- Ga2Ni2YC (I4/mmm): PET-OMat-S (machine-learned potential) bulk modulus B 121 GPa